DFT results

Zr3ZnPtNiAl3 in P-6 | LDA (remark: doubtful: it includes the strain energy of another functional's geometry) | formation energy -0.75 eV per atom
Ga₂InN₃ in Imm2, biaxial ε∥ = +1%, (100) plane | GFN1-xTB (tight binding) | energy relative to the unstrained cell 1.552 meV/atom | mean in-plane stress, positive in tension 1.742 GPa